- B2 UAs, (110)-oriented surface, slab thickness = 9.8 Å: DFT (PBEsol) density of states within about 0.2 eV of the Fermi energy 2.506 states/eV per atom, spin polarisation in the vicinity of the Fermi level 83.46 %
- YNiCu, (110)-oriented film, ~9 Å thick, indexed on the ordered crystal's axes, outermost Cu replaced by Ag: DFT (PBEsol) density of states within about 0.2 eV of the Fermi energy 0.624 states/eV per atom
- delta-Pd2Al3 (P-3m1), (11-20)-oriented surface, slab thickness = 8.4 Å: DFT-LDA (remark: doubtful: the k-mesh, or the interpolation on it, may be too coarse) density of states within about 0.2 eV of the Fermi energy 0.395 states/eV per atom
- Ti6CoS2 (P-62m): HSE06 hybrid DFT density of states within about 0.2 eV of the Fermi energy 0.391 states/eV per atom
- Ba2Pt (R-3m), (11-20)-oriented surface, slab thickness = 13.5 Å: HSE06 hybrid DFT density of states within about 0.2 eV of the Fermi energy 0.502 states/eV per atom
- YSc2Pd4In (R-3m), (10-10)-oriented surface, slab thickness = 6.7 Å: MS-PBEl density of states within about 0.2 eV of the Fermi energy 0.699 states/eV per atom
- Mo2Cr (P-3m1): DFT (PBEsol) density of states within about 0.2 eV of the Fermi energy 0.723 states/eV per atom, mean Fermi speed 5.881 10⁵ m/s
- HfN, (11-20)-oriented film, thickness of about 8 Å, with substitution of the outermost Hf by Ti: r2SCAN meta-GGA density of states within about 0.2 eV of the Fermi energy 0.383 states/eV per atom
- InSnSb (P3m1), (11-20)-oriented surface, slab thickness = 6.4 Å: r2SCAN meta-GGA density of states within about 0.2 eV of the Fermi energy 0.213 states/eV per atom
- Hf3ZrRh2 (P4/mmm), (110) surface, 9.2 Å film: HSE06 hybrid DFT density of states within about 0.2 eV of the Fermi energy 0.536 states/eV per atom
- V5RhPt4 (P4/mmm): r2SCAN meta-GGA density of states within about 0.2 eV of the Fermi energy 0.721 states/eV per atom
- LaNi2Zn5 (Immm), (010)-oriented surface, slab thickness = 7.2 Å: BLYP density of states within about 0.2 eV of the Fermi energy 0.557 states/eV per atom
- Nb2ZnAl3 (P6_3/mmc), (10-10)-oriented surface, slab thickness = 4.4 Å: DFT (PBEsol) density of states within about 0.2 eV of the Fermi energy 0.962 states/eV per atom
- TiAl2 (Pmmn), (100)-oriented surface, slab thickness = 6.2 Å: TM density of states within about 0.2 eV of the Fermi energy 0.815 states/eV per atom
- Hf5C4N, (100)-oriented film, thickness ≈ 11 Å, indexed as {310} in the underlying cubic cell, B substituted for the outermost C: DFT (PBEsol) density of states within about 0.2 eV of the Fermi energy 0.254 states/eV per atom
- IrRhZn4Si2 (P-6m2), (11-20)-oriented surface, slab thickness = 10.1 Å: r2SCAN meta-GGA density of states within about 0.2 eV of the Fermi energy 0.295 states/eV per atom
- Pt2Al3 (P-3m1), (11-20)-oriented surface, slab thickness = 6.3 Å: rMS-RPBEl (remark: doubtful) density of states within about 0.2 eV of the Fermi energy 0.320 states/eV per atom
- La2PdCuGe2 (P-6m2), (11-20)-oriented surface, slab thickness = 8.6 Å: HSE06 hybrid DFT density of states within about 0.2 eV of the Fermi energy 0.677 states/eV per atom
- alpha-Ti, (10-11)-oriented surface, slab thickness = 15.4 Å: DFT-LDA density of states within about 0.2 eV of the Fermi energy 1.568 states/eV per atom
- Ti2TaW2Mo4 (C2/m), (001) surface, 20.1 Å film: EV93 density of states within about 0.2 eV of the Fermi energy 0.836 states/eV per atom
- Ti2CAs (R-3m), (11-20)-oriented surface, slab thickness = 6.3 Å: HSE06 hybrid DFT density of states within about 0.2 eV of the Fermi energy 0.360 states/eV per atom
- La6IrSn2 (P-62m): HSE06 hybrid DFT density of states within about 0.2 eV of the Fermi energy 1.035 states/eV per atom
- TaNbN (P21/m), (010) surface, 9.3 Å film: HSE12 density of states within about 0.2 eV of the Fermi energy 0.272 states/eV per atom
- TaNbCo2 (P21/m): OFR2 density of states within about 0.2 eV of the Fermi energy 0.571 states/eV per atom